Computed values

When Mo(CO)6 on the fluorinated (111) surface of bixbyite Y2O3 carrying 3.1 bridging F atoms per nm² (molecularly adsorbed at 0.52 per nm²) is calculated with r2SCAN+rVV10 (remark: a bond of the surface opens), the shortest C-Y bond length between adsorbate and surface is 3.02 angstrom, the shortest O-Y bond length between adsorbate and surface is 2.33 angstrom, the shortest C-O bond length between adsorbate and surface is 1.26 angstrom, the largest change in C-O bond length on adsorption is 0.216 angstrom and the largest change in Mo-C bond length on adsorption is 0.202 angstrom. When a N–Zr defect pair (N_{O}–Zr_{Hf}) in monoclinic hafnium dioxide in No. 14 (charge +2, spin 1/2, on the O site with 3 Hf at a mean 2.08 Å, about C1 symmetry, nucleus: Hf with 6 O at 2.05 to 2.23 Å and 1 N at 2.24 Å, 2.24 Å from the atom with the most spin) is calculated with PBEsol on HSE06 geometries (remark: the isotropic part lacks core polarization), the ¹⁷⁷Hf Fermi contact hyperfine interaction is -12.4 MHz and the ¹⁷⁷Hf anisotropic hyperfine parameter b (A∥ = a + 2b) is -0.60 MHz. We ran PBEsol on HSE06 geometries on a Hg-on-Ga substitution in GaN (gallium mononitride) (charge 0, spin 1/2, about Cs symmetry, nucleus: Ga with 4 N at 1.92 to 1.96 Å, 5.18 Å from the atom with the most spin, mean of 2 alike) and found that its C_Q(⁶⁹Ga) is -7.01 MHz and its site spin magnetisation (Voronoi-cell integration) is 0.004 electrons. We ran harmonic transition-state theory on rev-vdW-DF2 on SiHCl3* → SiHCl2* + Cl* on Si-terminated NiSi2(111) with 15.6 Si/nm² preadsorbed (supercell area of 1.15 nm²) (remark: this method missed its lab check on clean surfaces' barriers; the saddle is mainly another motion than the bond's breaking) and found that its log10 k_f(200 °C) in s⁻¹ is 8.1, its log10 k_f(300 °C) in s⁻¹ is 8.8, its log10 k_f(400 °C) in s⁻¹ is 9.3 and its log10 of the reaction probability per gas-surface collision at 300 °C is -4.5.